DFT-r2SCAN predicts that MnCa3N4 (space group Pmn21) has an avg. Bader charge (Ca) of 1.46 e, an avg. Bader charge (Mn) of 1.63 e and an avg. Bader charge (N) of -1.50 e.

DFT-r2SCAN predicts that CsCl-type IrTi has a wavelength of the dip in reflectivity of 700 nm and a reflectance at the dip minimum of 41 %.

DFT-r2SCAN predicts that Sc5SiSe5 (space group C2/m) has an Im ε_inter at ħω = 0.5 eV of 2.5, an Im ε_inter at ħω = 0.75 eV of 3.0, an Im ε_inter at ħω = 1 eV of 2.9, an Im ε_inter at ħω = 1.25 eV of 4.4, an Im ε_inter at ħω = 1.5 eV of 6.9 and an Im ε_inter at ħω = 2 eV of 6.9.

DFT-r2SCAN predicts that AgPdTa3 (space group I4mm) (remark: metallic, and in good metals electrons carry most of the heat) has a B/G of 2.60, a v_l of 4.44 km/s, a transverse elastic wave velocity v_t of 2.24 km/s, a Debye-averaged speed of sound of 2.51 km/s, a Θ_D of 290 K and a κ_ph,min of 0.75 W/(m K).